Calculated properties

Compound & Space group & Case & Theory & Remark & Electron effective mass [m₀] \\
\hline
orthorhombic pentafluorophenylsilver & Cmcm & [001]–[100] shear strain: +1.12% & rev-vdW-DF2 & - & 1.44 \\
cubic BiRhSe & P2_13 & under 3 GPa pressure & DFT (PBEsol) & - & 0.35 \\
monoclinic CoI3 & C2/m & [010] axis strained uniaxially by +1.6% & r2SCAN+rVV10 & doubtful & 1.21 \\
cubic sodium niobate & - & under 8 GPa pressure & WC & doubtful & 0.38 \\
rhombohedral Br2La2Sn & R-3m & - & r2SCAN+D3(BJ) & - & 0.39 \\
cubic barium aluminum niobate & Fm-3m & +1% equibiaxial strain in (111) & LAK & doubtful: the result may have an error that comes from the set-up or the analysis & 1.17 \\
tetragonal HgMgSeTe & P-4m2 & - & DFT (r2SCAN) & - & 0.10 \\
tetragonal S2Se2SnZr & P-4 & under 4.5 GPa pressure & DFT (r2SCAN) & - & 0.53 \\
rhombohedral Al3GaN7Sc3 & R3m & [1-100] axis strained uniaxially by -1% & DFT (PBEsol) & doubtful & 0.43 \\
orthorhombic F5MgSb & Immm & - & DFT (PBEsol) & doubtful & 0.82 \\
trigonal NiO6PtSr2 & P-3m1 & - & hybrid DFT (HSE06) & - & 1.24 \\
orthorhombic indium vanadate & - & - & AM05 & - & 2.13 \\
triclinic C22H12S4 & P-1 & under 1 GPa pressure & r2SCAN+D3(BJ) & - & 3.00 \\
triclinic C12H10Cl2HgN2O4 & P-1 & under 2 GPa pressure & r2SCAN+D3(BJ)-ATM & - & 3.32 \\
tetragonal lanthanum copper oxytelluride & P4/nmm & - & DFT (PBEsol) & - & 0.44 \\
HP1-silicon disulfide & - & [001] axis strained uniaxially by -3.6% & vdW-DF-C09 & - & 0.55 \\